Simulation summary

HSE06 gives lithium on the gallium site in ordered Ga$_{0.5}$Al$_{0.5}$Sb [P-4m2] (atomically ordered alloy) (remark: a further charge may be stable) a highest stable charge of 0.00 e and a lowest stable charge of -2 e.
rev-vdW-DF2 on r2SCAN+rVV10 geometries predicts that the reaction Si-N + HBr → Si-Br + H-N of one molecule with one Si-N bond in a-Hf$_2$Si$_2$O$_5$N$_2$ (attack on Si bonded to 3 O and 1 N, at one 1.69 Å bond chosen for a low-energy TS, the leaving N linked to 1 Si and 3 Hf with angles of 95°, 97° and 138° to that bond) (remark: the same calculation in r2SCAN+rVV10 missed its lab check on reaction energies; a learned potential made the glass; the search is unsure in glasses with a metal; the molecule splits at another bond first; the attacked bond doesn't fully break) has a reaction energy (from the free gas and the empty glass, negative if favourable) of 0.15 eV.
r2SCAN predicts that a Zn atom (neighbours O at 1.94, 1.95 and 2.02 Å; H at 1.77 Å; nearest metal Zn at 2.70 Å; 1.77 Å from the defect) at an O vacancy holding one H (charge +1; as H on metal; the missing O was bonded to 4 Zn; nearest metals Zn at 1.9 Å, Zn at 1.9 Å, Zn at 2.1 Å, Zn at 2.6 Å and Zn at 3.2 Å) in amorphous In-Zn oxide (In:Zn = 1:5) (remark: such values missed their lab check; a learned potential made the glass) has a quadrupole coupling C_Q of ⁶⁷Zn of 19.9 MHz and a field-gradient asymmetry η of 0.06.
HISS predicts that C on O's site with added H near the interface of amorphous Al2O3 on β-Ga2O3(-201) (β-Ga$_2$O$_3$, d = 0.8 Å from interface 1) (remark: one site in one model; the passivant doesn't stay bonded at the defect; the same calculation in HSE06 missed its lab check) has a transition level above valence band of β-Ga2O3 (+1/-1) of 3.51 eV.
transition-state theory with Eckart tunneling on PBE0-D3(BJ)//ωB97X-D3(BJ) predicts that the gas-phase protolysis W(OH)3F3 + H2O → W(OH)4F2 + HF (remark: the same calculation in ωB97M-V missed its lab check on rates) has a log10 of the rate constant in cm³ molecule⁻¹ s⁻¹ (100 °C, high-pressure limit) of -22.6, a log10 of the rate constant in cm³ molecule⁻¹ s⁻¹ (200 °C, high-pressure limit) of -20.8, a log10 of the rate constant in cm³ molecule⁻¹ s⁻¹ (300 °C, high-pressure limit) of -19.6 and a log10 of the rate constant in cm³ molecule⁻¹ s⁻¹ (400 °C, high-pressure limit) of -18.8.
PBEsol gives diffusion of interstitial hydrogen in ZrSiO$_4$ [I4$_1$/amd] (path: the lowest for long-range travel, charge -1) (remark: not checked against measurements) a migration barrier of 0.39 eV, a migration volume (positive if pressure raises the barrier) of -1.1 Å³, a slope of the migration barrier with tensile biaxial strain in the (001) plane of -2 meV/% and a slope of the migration barrier with tensile strain under uniaxial stress along [100] of -1 meV/%.
PBE0-D3(BJ)//ωB97X-D3(BJ) gives gas-phase abstraction from RhH(CO)$_4$ by atomic fluorine to form Rh(CO)$_4$ and HF (remark: the same calculation in ωB97M-V missed its lab check on activation energies) an activation enthalpy at 298 K (from separated reactants, doublet path) of -106.6 kJ/mol.
r2SCAN predicts that (Sr, Sn)-codoped AlN in the rocksalt structure (8.33% and 8.33% of cation sites, respectively) (σ = 0, single SQS configuration, Al$_{40}$Sr$_4$Sn$_4$N$_{48}$) (remark: the same calculation in HSE06 missed its lab check) has a theoretical band gap (counting any defect levels) of 3.63 eV.